gas-phase dissociation Ga(iPr)⁺ → Ga⁺ + iPr | ωB97M-V//ωB97X-D3(BJ) (remark: not checked against measurements) | ΔE of dissociation at 0 K 1.09 eV
CH2CH2CH2CH2CH2CH2CH2CH ring adsorbed on Al/Ir-terminated IrAl(110) | r2SCAN+rVV10//rev-vdW-DF2 (remark: the same calculation in rev-vdW-DF2 missed its lab check) | formation energy relative to CH4(g) and H2(g) 6.04 eV